First-principles data

At the rev-vdW-DF2 level, H* on Si-terminated Mo$_3$Si(110) with Mo preadsorbed at a coverage of 17.7 nm⁻² (periodic surface cell of 1.35 square nanometres) shows a d$_{min}$(H–Mo), adsorbate H to surface Mo of 1.93 Å.
According to rev-vdW-DF2, H$_2$ adsorbed on a (110) molybdenum surface already carrying 2.3 acetylacetonate groups per square nanometer (1.75 nm² cell, acac: acetylacetonate) (remark: the layer has a lower arrangement that the search missed) has a d$_{min}$(H–Mo), adsorbate H to surface Mo of 1.87 Å and a d(H–H) in the adsorbate of 0.90 Å.